Computed values

r2SCAN+SOC predicts that Cd1 Mg1 Pt2 (No. 139) has a density of states within about 0.2 eV of the Fermi level of 0.257 states/eV per atom and a mean Fermi velocity of 10.03 10⁵ m/s.

DFT-HSE06 gives Cd2 O6 Sr1 Te1 (No. 148) (remark: without LO-TO splitting) a highest zone-center phonon of 735 cm-1.

DFT-HSE06 predicts that Al1 In2 P3 (No. 44) has a calculated band gap of 2.14 eV.

rev-vdW-DF2 predicts that Cd1 S1 Se2 Te1 Zn3 (No. 8) has an electron effective mass of 0.08 m_e.

rVV10 predicts that TaWS2Se2 (P3m1) (+3% biaxial strain in the (0001) plane) (remark: without LO-TO splitting) has a highest zone-center phonon of 368 cm-1.

optB88-vdW gives At4 La4 O1 Se3 (No. 8) a calculated band gap of 1.99 eV.

PET-MAD-S 1.6 (machine-learned potential) predicts that Bi1 Cl6 K1 Mg1 (No. 149) has a formation energy of -1.78 eV/atom.

DFT-r2SCAN predicts that Al2 Pt1 Sc6 (No. 189) (cell parameters taken from Hf6PtAl2) has a mean distance to the nearest neighbour of 2.834 Å and a mean distance from the Sc site to its first shell of neighbours of 3.117 Å.

DFT-PBEsol predicts that Y2ScAg3O6 (C2/m) has a shear modulus (Hill average) of 33.82 GPa, a Young's modulus (Hill average) of 92.92 GPa, a Poisson's ratio (Hill average) of 0.374, a longitudinal speed of sound in a polycrystal of 5.364 km/s and a transverse speed of sound in a polycrystal of 2.408 km/s.

DFT-HSE06 gives Mo3 S5 Se1 (No. 8) (remark: doubtful: it includes the strain energy of another functional's geometry) a formation energy of -0.65 eV/atom.

AM05 predicts that L12 Mn3Ge (Pm-3m) (remark: doubtful: it includes the strain energy of another functional's geometry) has a formation energy of 0.11 eV/atom.

r2SCAN+D3(BJ) predicts that In2Ga2S3Se (P3m1) (at 1.5 GPa) has a lowest optical phonon at the zone centre (negative if imaginary) of 25.74 cm⁻¹.